DFT results

an O vacancy with added 2 H near the interface of amorphous Al2O3 on amorphous SiO2 (2.1 Å into the amorphous Al2O3 from interface 1) was studied in HSE06 (remark: one site in one model; a metastable level; this method missed its lab check), where its Et − Ev (+2/+1), a-Al₂O₃ equals 4.56 eV and its Et − Ev (+1/0), a-Al₂O₃ equals 1.73 eV.
Within HSE06, O vacancy in the vicinity of the a-InGaZnO₄/a-Al₂O₃ interface (4.3 Å deep in the a-Al₂O₃ layer measured from interface 1, bonded to 4 Al) (remark: one site in one model; one charge is only metastable; includes a wider rearrangement of the stack; a lower structure may be missing; this method missed its lab check) is found to have an Et − Ev (+2/0), a-Al₂O₃ of 3.77 eV and an EC − Et (+2/0, a-Al₂O₃) of 1.67 eV.
Within HSE06, O vacancy in the vicinity of the a-InGa₃Zn₂O₈/a-Al₂O₃ interface (1.9 Å from interface 1 in a-Al₂O₃, coordinated by 2 Al and 1 Ga) (remark: one site in one model; one charge is only metastable; a nearby site is lower; a lower state of another sort isn't counted; a lower structure may be missing; this method missed its lab check) is found to have an Et − Ev (+2/0), a-Al₂O₃ of 2.95 eV and an EC − Et (+2/0, a-Al₂O₃) of 2.49 eV.
O vacancy in the vicinity of the a-In₃GaZn₂O₈/a-Al₂O₃ interface (0.6 Å from interface 2 in a-In₃GaZn₂O₈, coordinated by 1 Al, 1 Ga and 1 In) was studied in HSE06 (remark: one site in one model; one charge is only metastable; the glass itself may hold the carrier; not converged with the cell's size; a lower structure may be missing; this method missed its lab check), where its Et − Ev (+2/0), a-Al₂O₃ equals 3.14 eV and its EC − Et (+2/0, a-Al₂O₃) equals 2.30 eV.